Computed values

Crystal  Space group  System  Functional  Remark  Substitution energy E_sub [eV]
RbSnBi  P63mc  Pb substitutional on Sn, 1/8 substitution  SevenNet-l3i5+D3(BJ) (machine-learned potential)  -  0.11
CaYAgS3  C2/m  Se substituting for S (next to 4 Ag and 2 Y), 1 in 18  r2SCAN  -  0.35
β-MoB2  R-3m  Br substituting for B (site 1 of 2), 1 in 16  PET-OMAD-S (machine-learned potential)  -  5.60
ScAg5  P4/mmm  Li substitutional on Ag (next to 9 Ag and 1 Sc), 1/20 substitution  r2SCAN  -  -0.35
alpha-bismuth selenide  -  Pt substitutional on Bi, 1/14 substitution  HSE06  doubtful: it includes the strain energy of another functional's geometry  1.37
Mg3SnSe4  I-42m  Pb substitutional on Sn, 1/5 substitution  MS-B86bl  doubtful: it includes the strain energy of another functional's geometry  -0.45
Nb2W2S5Se3  P1  Sb substitutional on Se (site 3 of 3), 1/6 substitution  r2SCAN+rVV10  -  2.25
eta-Ti3N2  -  O substitutional on N, 1/14 substitution  r2SCAN  -  -1.46
InAlSb2  R3m  Zn substituting for Al (site 2 of 2), 1 in 8  PBEsol  -  0.41
TiMn2Pt  P4/mmm  Mo substituting for Ti, 1 in 8  TM  doubtful: it includes the strain energy of another functional's geometry  1.17
CaPb4S5  I4/m  Sb substitutional on Pb, 1/12 substitution  AM05  doubtful: it includes the strain energy of another functional's geometry  1.53
TaP  I41md  B substituting for P, 1 in 18  HSE06  doubtful: it includes the strain energy of another functional's geometry  2.42
CuAu-type copper indium sulfide  -  As substitutional on S, 1/16 substitution  r2SCAN+SOC  doubtful: it includes the strain energy of another functional's geometry  1.44
Cu6Zn3Sn3S8Se4  Cm  Ga substitutional on Zn (site 1 of 3), 1/6 substitution  HSE06  -  1.07
B5P2AsSb2  C2  Se substitutional on Sb, 1/8 substitution  r2SCAN  -  0.93
Y2TaPt4Ge3  C222  In substitutional on Ge (5-fold site), 1/9 substitution  mBEEF  doubtful: it includes the strain energy of another functional's geometry  1.11
V4SnC2Se  P-6m2  Si substitutional on C, 1/8 substitution  r2SCAN-L  doubtful: it includes the strain energy of another functional's geometry  2.05
In5GaP5As  Cm  S substitutional on P (site 5 of 5), 1/15 substitution  MACE-MPA-0 (machine-learned potential)  -  -0.35
MgZn2SSe2  Imm2  Cl substitutional on Se (next to 4 Zn), 1/10 substitution  HSE06  doubtful: it includes the strain energy of another functional's geometry  1.75
thortveitite-type indium disilicate  -  Bi substitutional on In, 1/6 substitution  rVV10  doubtful: it includes the strain energy of another functional's geometry  0.70
Na2PbCdCl6  R3  Ag substitutional on Na (site 1 of 2), 1/8 substitution  LDA  doubtful: it includes the strain energy of another functional's geometry  3.02
Zr3CN2  P-6m2  Si substitutional on C, 1/6 substitution  MACE-MPA-0 (machine-learned potential)  -  3.02
TaS2 (tantalum disulfide)  R-3m  Mn substitutional on Ta, 1/8 substitution  r2SCAN+rVV10  -  1.08
tetradymite-type Sb2SeTe2  R-3m  Ga substitutional on Sb, 1/14 substitution  rVV10  -  0.07